Calculated properties

Task: estimate the DFT (r2SCAN) result for CoMg4LiF12 (P21212, no. 18).
Answer: E_compound − E_competing phases 18 meV per atom

Task: estimate the DFT (r2SCAN) result for B2 GaRu.
Answer: bulk elastic modulus 227 GPa

Task: estimate the DFT (r2SCAN) result for Zr3MgN4 (I4/mmm, no. 139).
Answer: density ρ 6.30 g/cm³, E_compound − E_competing phases 14 meV per atom, crystal binding energy relative to isolated atoms 6.54 eV atom⁻¹ and density of states at the Fermi level 0.22 per eV per atom

Q: What does DFT (r2SCAN) give for a (210)-oriented ThYSi2 surface (P21/m, no. 11) (remark: on (210), next to Si, Th and Y)?
A: The kinetic barrier to dissociation of surface-bound N2 with the r2SCAN meta-GGA is 0.49 eV.

Q: What does hybrid DFT (HSE06) give for a neutral O vacancy in Ti3(AsO4)4 (Fd-3)?
A: The M_tot(with vacancy) − M_tot(pristine) is 0.00 Bohr magnetons.

Task: estimate the DFT (r2SCAN) result for a (101)-oriented HfZn4Lu2O4S5 surface (I-4m2, no. 119).
Answer: surface energy γ 0.83 J m⁻²

Task: estimate the r2SCAN+rVV10 result for the (010) surface of Cs2Ge2SiO7 (Cc).
Answer: valence band maximum below the vacuum level 4.11 eV

Task: estimate the DFT (r2SCAN) result for a (11-20)-oriented Ge2Nb9S6 surface (P-62m, no. 189).
Answer: surface energy γ 0.93 J m⁻²

Q: What does DFT (r2SCAN) give for MoLaO5 (P-1, no. 2)?
A: The V/N is 13.1 Å³ per atom.

Task: estimate the r2SCAN+rVV10 result for TiPbI6 (C2/c, no. 15).
Answer: theoretical bandgap energy 0.96 eV

Q: What does DFT (r2SCAN) give for a (10-14)-oriented AgBa2P surface (R-3m, no. 166)?
A: The valence band maximum below the vacuum level is 3.46 eV.

Q: What does r2SCAN+rVV10 give for WMgPbCaO6 (P21, no. 4)?
A: The V/N is 12.0 Å³ per atom.